Calculated properties

## MgGeO3 in C2/c
optB88-vdW results
harmonic mean of the directional hole effective masses: 3.889 m_e

## Hf2ZrO6 in P-3m1
PBEsol results
harmonic mean of the directional hole effective masses: 0.703 m_e

## RbBe2BO3F2 in R32, -3% uniaxial strain along [0001], other dimensions held
LDA results
harmonic mean of the directional hole effective masses: 2.537 m_e

## MgS in P63mc
r²SCAN results
harmonic mean of the directional hole effective masses: 0.818 m_e

## zinc-blende SiGe in F-43m
optB88-vdW results
harmonic mean of the directional hole effective masses: 0.137 m_e

## monoclinic Li2SO4, -1.5% uniaxial strain along [010]
PBEsol results
remark: doubtful
harmonic mean of the directional hole effective masses: 5.986 m_e

## LaBiAl2O6 in P-3m1
PBEsol results
harmonic mean of the directional hole effective masses: 1.820 m_e

## CsPbBrCl2 perovskite in P4/mmm, -3% biaxial strain in the (100) plane, other dimensions held
PBEsol results
harmonic mean of the directional hole effective masses: 0.118 m_e
E(ε) − E(0): 15.89 meV per atom
mean biaxial stress (tension positive): -2.335 GPa

## Ba2TiSnO6 in Pmm2, +2.4% biaxial strain in the (100) plane
PBE results
remark: doubtful
harmonic mean of the directional hole effective masses: 1.181 m_e

## GeSi2N4 in Pm, -3% biaxial strain in the (100) plane, other dimensions held
PBE+D3 results
harmonic mean of the directional hole effective masses: 1.133 m_e

## ordered Na0.5Li0.5S in P3m1, +0.75% biaxial strain in the (0001) plane
WC results
harmonic mean of the directional hole effective masses: 1.445 m_e

## ferroelectric LiNbO3, at 1.5 GPa
PBEsol results
remark: doubtful
harmonic mean of the directional hole effective masses: 1.814 m_e

## Ga3AlO6 in R3
PBE results
harmonic mean of the directional hole effective masses: 1.485 m_e

## Li3Bi in P63/mmc, -2.4% uniaxial strain along [0001]
GLLB-SC results
harmonic mean of the directional hole effective masses: 0.310 m_e

## InGa2AlP4 in Cm
TPSS results
harmonic mean of the directional hole effective masses: 0.236 m_e

## GaZnInO4 in R3m
PBE results
remark: doubtful
harmonic mean of the directional hole effective masses: 0.987 m_e

## HfSSe, isolated sheet, +1.5% biaxial strain in its plane
PBE results
harmonic mean of the directional hole effective masses: 0.218 m_e
E(ε) − E(0): 4.017 meV per atom
avg. in-plane σ_2D (tension > 0): 1.262 N/m

## rutile TiO2 in P42/mnm, -0.8% uniaxial strain along [001]
PBE results
remark: doubtful
harmonic mean of the directional hole effective masses: 4.170 m_e
experiment: unstrained TiO2 (anatase, I41/amd): hole mass = 0.8 m_e

## ordered Ge0.5Si0.5C in P-4m2, -2.25% biaxial strain in the (001) plane
PBE+D3 results
harmonic mean of the directional hole effective masses: 0.427 m_e

## CdHgBe3Se5 in Imm2, +2.4% uniaxial strain along [100]
GLLB-SC results
harmonic mean of the directional hole effective masses: 0.349 m_e

## LaMnBiO in P4/nmm, at 4 GPa
SCAN results
harmonic mean of the directional hole effective masses: 0.383 m_e
maximum site-projected spin moment: 4.045 μ_B

## GaAlInN3 in P3m1
r²SCAN results
harmonic mean of the directional hole effective masses: 0.695 m_e

## InAl5P6 in Pmm2
r²SCAN results
harmonic mean of the directional hole effective masses: 0.460 m_e
G_H: 48.27 GPa
VRH Young's modulus: 122.1 GPa
Hill-averaged Poisson ratio: 0.265
estimated Vickers hardness (empirical correlation): 7.289 GPa

## Cs2PbSe3 in C2/m
GLLB-SC results
remark: doubtful
harmonic mean of the directional hole effective masses: 0.641 m_e

## Sn2GeSeTe2 in P3m1
PBE results
remark: doubtful
harmonic mean of the directional hole effective masses: 0.150 m_e

## CdTe2 in Pa-3
rSCAN results
harmonic mean of the directional hole effective masses: 0.324 m_e

## ordered Ge1.5Si1.5N4 in Imm2, +2% biaxial strain in the (001) plane
GLLB-SC results
harmonic mean of the directional hole effective masses: 1.020 m_e

## AgCl in P63mc
LDA results
harmonic mean of the directional hole effective masses: 0.670 m_e

## K2LaLuTe4 in C2/m
PBEsol results
harmonic mean of the directional hole effective masses: 0.371 m_e
G_H: 17.23 GPa
VRH Young's modulus: 43.11 GPa
Hill-averaged Poisson ratio: 0.251
polycrystalline P-wave velocity: 3.131 km/s

## WO3 in P-421m, +2% biaxial strain in the (001) plane
PBE results
remark: doubtful
harmonic mean of the directional hole effective masses: 1.785 m_e

## ordered W0.5Mo0.5O3, isolated sheet, +1.5% uniaxial strain along a shortest lattice vector
PBE results
harmonic mean of the directional hole effective masses: 1.223 m_e
E(ε) − E(0): 1.634 meV per atom
uniaxial membrane stress (negative in compression): 2.417 N/m

## ordered Ti0.5Zr0.5O2 in R-3m, at 3 GPa
PBEsol results
harmonic mean of the directional hole effective masses: 0.639 m_e